Calculations on Al diffusion along the (11$\bar{2}$2)[1$\bar{1}$00] symmetric tilt grain boundary in hcp Ru with DFT (PBEsol) (remark: the same calculation in r2SCAN missed its lab check) yield an activation energy Q for diffusion parallel to [1$\bar{1}$00], incl. any defect formation of 4.37 eV, an activation energy Q for diffusion parallel to [11$\bar{2}$$\bar{3}$], incl. any defect formation of 3.82 eV, an activation energy difference relative to bulk diffusion, along the easiest direction of -1.22 eV and a difference between grain-boundary and bulk activation energies plus segregation energy (lowest-barrier direction) of -1.56 eV.